First-principles data

formula; case; theory; remark; result
Pca2_1 HfO2 (001) slab in vacuum (6 cation layers); polar axis c, 1×2 cell, with 2 × (OH⁻ added on the positive face and H⁺ added on the negative face), doped with 1 Ta for Hf and 1 N for O per 52 Å² cell, dopants in the outermost cation layer at the polarization's negative face; one-shot HSE06 on r2SCAN+rVV10 orbitals and geometries; not checked against measurements; solution energy, taking up monoclinic TaON and giving off monoclinic HfO2 -0.573 eV per Ta
a free-standing (100) film of 6 cation layers cut from polar orthorhombic (Pca21) ZrO2; polar axis c, 1×2 cell, bare, doped with 1 Ta for Zr and 1 N for O per 51 Å² cell, dopants in the middle layers; one-shot HSE06 on r2SCAN+rVV10 orbitals and geometries; "not checked against measurements; the doped film is only metastable"; solution energy, taking up monoclinic TaON and giving off monoclinic ZrO2 0.503 eV per Ta